1. α-cristobalite SiO2(101) with a single-silanol density of 4.9 nm⁻², band of the Mo-N stretch of N bonded to C and Mo (mixed with the rock of CH3 bonded to C; C-N stretch of N bonded to C and Mo; one mode per cell) at the reacting site after the step O-H* + Mo(NtBu)2(NMe2)2 → O-Mo(NtBu)2(NMe2)* + HNMe2, in-plane cell area of 1.6 nm²: rev-vdW-DF2 (remark: not checked against measurements; the product may have lower forms) surface-normal component of the infrared intensity per cell 5.3 km/mol
2. insertion channel of the gas-phase SiCl2 + NbBr5 reaction leading to Nb(SiBrCl2)Br4: ωB97X-D3(BJ) entropy of reaction at 298 K and 1 bar -179.5 J/(mol K), zero-point vibrational energy contribution to the heat of reaction 6.5 kJ/mol
3. amorphous InGaZnO4 with a low mass density of 5.24 g cm⁻³, Ga atom (with a share of the trapped electrons; neighbours O at 1.91, 1.92 and 1.94 Å; nearest metal Zn at 2.51 Å; 1.72 Å from the defect) at an O vacancy holding one H (charge -1; as H on metal; the missing O was bonded to 1 Ga and 2 Zn; nearest metals Zn at 1.6 Å, Ga at 1.7 Å, Zn at 2.1 Å, Zn at 2.8 Å and Zn at 3.7 Å): HSE06 ΔSCF on r2SCAN geometries (remark: not checked against measurements; a learned potential made the glass; it may ionize in a larger cell; metals trap two of the electrons, and in HSE06 such forms are almost never as stable as charge +1; without the cell's charged background, about 0.2 eV higher per unit of positive charge) Ga 2p core-level shift (CLS) from the mean Ga binding energy in the pristine film -0.77 eV
4. gas-phase reaction HfF4 + HI → HfF3I + HF: transition-state theory with Eckart tunneling on r2SCAN-D4//ωB97X-D3(BJ) (remark: the same calculation in ωB97M-V missed its lab check on rates) log10 rate constant (cm3 molecule-1 s-1, 100 °C, high-P limit) -15.4, log10 rate constant (cm3 molecule-1 s-1, 200 °C, high-P limit) -14.8, log10 rate constant (cm3 molecule-1 s-1, 300 °C, high-P limit) -14.4, log10 rate constant (cm3 molecule-1 s-1, 400 °C, high-P limit) -14.1